Calculated properties

* ordered Cd<sub>0.25</sub>Hg<sub>0.75</sub>Br<sub>2</sub> [P-42m, tetragonal], under biaxial strain of +2% in the (001) plane, other dimensions fixed: PET-OMAD-S+D3(BJ) (machine-learned potential) E<sub>strain</sub> 3.370 meV atom⁻¹, ⟨σ<sub>∥</sub>⟩ (tension positive) 0.848 GPa
* Sr2TiPbO6 [P4/mmm]: DFT (PBEsol) average electron effective mass 0.17 m0